{"formula": "triclinic Zn3(BO3)2(110) slab", "sg": "P-1, #2", "case": "ZnO termination above Zn2O3, from the bulk band edges", "xc": "HSE", "VBM depth below vacuum [eV]": 8.0}
{"formula": "BaRu2P2", "sg": "I4/mmm", "case": "(001) surface, ending in half a plane of Ba over P", "xc": "r²SCAN", "direction-averaged surface stress (tensile positive) [N/m]": 0.7}
{"formula": "Co2Ge", "sg": "Pnma", "case": "dilute Cu solute", "xc": "r²SCAN", "remark": "it replaces Co; with a chemical potential of 0.0 eV for the replaced atom", "ΔH_sol (elemental solute reference) [eV]": 0.18}
{"formula": "orthorhombic Mo2C", "sg": "Pbcn, #60", "case": "Ag in dilute solid solution", "xc": "r²SCAN", "remark": "it replaces Mo; with a chemical potential of -0.08 eV for the replaced atom", "ΔH_sol (elemental solute reference) [eV]": 2.69}
{"formula": "Co2Sn3Te3", "sg": "R-3", "case": "(01-12) surface, ending in Te over Sn3Te2, from the bulk band edges", "xc": "HSE", "VBM depth below vacuum [eV]": 4.9}
{"formula": "monoclinic ErO(OH)", "case": "(100) facet, H termination above 2 O, from the bulk band edges", "xc": "r²SCAN", "remark": "4f levels left out", "VBM depth below vacuum [eV]": 5.4}
{"formula": "Sr3CrN3", "sg": "P63/m", "case": "(0001) surface, ending in Sr3CrN3 over Sr3CrN3", "xc": "r²SCAN", "outward displacement of the outermost Sr atoms relative to the slab centre [Å]": -0.01, "outward displacement of the outermost Cr atoms relative to the slab centre [Å]": -0.09, "outward displacement of the outermost N atoms relative to the slab centre [Å]": -0.07}
{"formula": "tetragonal LaCuOTe", "sg": "P4/nmm, #129", "case": "neutral tellurium vacancy, Te-rich", "xc": "r²SCAN", "energy of formation [eV]": 2.5}
{"formula": "monoclinic Ag2MgSiSe3S", "sg": "Cm, #8", "case": "aluminum substituting for silicon, in the growth that favours it most", "xc": "r²SCAN with HSE06 band edges", "formation energy E_f of the defect with charge 0 for a Fermi level at the top of the valence band [eV]": 0.78, "formation energy E_f of the defect with charge -1 for a Fermi level at the top of the valence band [eV]": 0.94}
{"formula": "Pd4S0.75Se0.25", "sg": "P-421c, #114", "case": "chemically disordered alloy", "xc": "r²SCAN", "formation energy [eV per atom]": -0.2}
{"formula": "monoclinic ZrVO4", "sg": "P2/c, #13", "xc": "r²SCAN+U", "minimum V–O interatomic distance [Å]": 1.82, "minimum Zr–O interatomic distance [Å]": 2.13}
{"formula": "Fe3Pd4", "sg": "C2/m", "case": "(31-1) surface, ending in Fe3Pd4 over Fe3Pd4", "xc": "r²SCAN", "μ_loc (topmost Pd atoms) [Bohr magnetons]": 0.28, "μ_loc (topmost Fe atoms) [Bohr magnetons]": 3.38}
{"formula": "hexagonal RbAu5(0001) slab", "sg": "P6/mmm, #191", "case": "half a plane of RbAu2 termination above 3 Au", "xc": "r²SCAN", "surface formation energy [J/m^2]": 0.9}
{"formula": "monoclinic CoPtTe4(100) slab", "sg": "P2/m, #10", "case": "2 Te termination above CoPt", "xc": "r²SCAN+rVV10", "cleavage energy [meV/Å^2]": 41.4, "direction-averaged surface stress (tensile positive) [N/m]": 1.1}
{"formula": "BaNi2P2", "sg": "I4/mmm", "case": "(001) surface, ending in half a plane of Ba over P", "xc": "r²SCAN", "surface formation energy [J/m^2]": 0.8}
{"formula": "Y2Co7", "sg": "R-3m", "case": "(01-12) surface, ending in Y over 2 Co and, on the other side, ending in Co over 2 Co and Co", "xc": "r²SCAN", "γ_avg [J/m^2]": 1.81, "mean tensile surface stress τ (in-plane average) [N/m]": 2.4}